Computed values

* BaTa4S6 (P4/mmm): DFT (PBEsol) minimum optical phonon frequency ω_min at the Γ point (imaginary modes negative) 42.65 cm^-1
* AgLa4O7 (No. 12): SevenNet-0 (machine-learned potential) minimum optical phonon frequency ω_min at the Γ point (imaginary modes negative) 51.75 cm^-1
* CoFeVGe (No. 99): DFT (PBEsol) minimum optical phonon frequency ω_min at the Γ point (imaginary modes negative) 153.8 cm^-1
* BeZn3N2O (No. 123): MACE-MPA-0 (machine-learned potential) minimum optical phonon frequency ω_min at the Γ point (imaginary modes negative) 94.08 cm^-1